{"formula": "NaTl2CoF6", "sg": "P-1, no. 2", "xc": "PBE+U", "formation enthalpy [eV/atom]": -2.36}
{"formula": "Ni2SiGe2", "sg": "P6_3/mmc, no. 194", "xc": "GGA-PBE", "maximum site-projected spin moment [μB]": 0.000}
{"formula": "ordered Ga0.25Al0.75As0.5Sb0.5", "sg": "P3m1, no. 156", "xc": "SevenNet-0 (machine-learned potential)", "volume per atom [Å³/atom]": 26.9}
{"formula": "Pt3Zn3SnSb", "sg": "Pmm2", "xc": "GGA-PBEsol", "volume per atom [Å³/atom]": 16.6}
{"formula": "Pt3SSe5", "sg": "P3m1", "xc": "optB88-vdW", "formation enthalpy [eV/atom]": -0.39}
{"formula": "ordered NaTa0.5Nb0.5O3", "sg": "R3, no. 146", "xc": "GGA-PBE", "elastic modulus C33 [GPa]": 193.9, "elastic modulus C44 [GPa]": 44.91}
{"formula": "In2GaSb2Bi", "sg": "Imm2, no. 44", "xc": "MACE-MPA-0 (machine-learned potential)", "K0 [GPa]": 40}
{"formula": "TaMoS4", "case": "freestanding sheet, +1.5% biaxial strain in its plane", "xc": "r²SCAN", "calculated band gap [eV]": 0.00}